Computed values

## Co3 Ti1 in No. 166
BEEF-vdW results
magnetic moment: 0.68 μB per atom

## Cr1 Fe1 Pd5 Pt1 in No. 38
DFT-r2SCAN results
magnetic moment: 1.00 μB per atom

## Cu2 F12 Si1 Sn1 in No. 2
DFT-r2SCAN results
remark: doubtful: two programs disagree under PBEsol
magnetic moment: 0.12 μB per atom

## FeRh2Ge, (100) film, about 8 Å thick (on the ordered crystal's own axes)
DFT-r2SCAN results
magnetic moment: 1.06 μB per atom

## Ni6 Rh1 W1(100) slab in No. 139, t_film = 7.3 Å
DFT (LDA) results
magnetic moment: 0.00 μB per atom

## Ni1 Rh2(10-10) slab in No. 164, t_film = 4.6 Å
DFT-PBEsol results
magnetic moment: 0.23 μB per atom

## Fe4 Hf5 Mo1(110) slab in No. 123, t_film = 6.6 Å
DFT-r2SCAN results
magnetic moment: 0.60 μB per atom

## Ba1 F6 V1(11-20) slab in No. 148, t_film = 3.7 Å
DFT-r2SCAN results
magnetic moment: 0.12 μB per atom

## CsCo2S2 in I4/mmm
BLYP results
magnetic moment: 0.76 μB per atom

## In2 Ir1 O6(001) slab in No. 136, t_film = 4.9 Å
DFT-PBEsol results
magnetic moment: 0.00 μB per atom

## Cu2 Pd1 Ti2 Zn2(10-11) slab in No. 166, t_film = 10.8 Å
HISS results
magnetic moment: 0.39 μB per atom

## Mo1 Si1 Ta1, slab model of the (010) surface, ~12 Å thick ({100} of the parent tetragonal lattice), outermost Ta replaced by V
DFT-r2SCAN results
magnetic moment: 0.21 μB per atom

## Ca1 F6 Mn1(001) slab in No. 225, t_film = 8.1 Å
DFT-PBEsol results
magnetic moment: 0.38 μB per atom

## I6 Rb2 Re1(111) slab in No. 225, t_film = 6.5 Å
DFT-PBEsol results
remark: not the ground state
magnetic moment: 0.33 μB per atom

## gadolinium orthogallate in No. 12
PBEsol+SOC results
magnetic moment: 1.39 μB per atom

## Co4 Mn1(110) slab in No. 87, t_film = 3.9 Å
DFT-r2SCAN results
magnetic moment: 2.30 μB per atom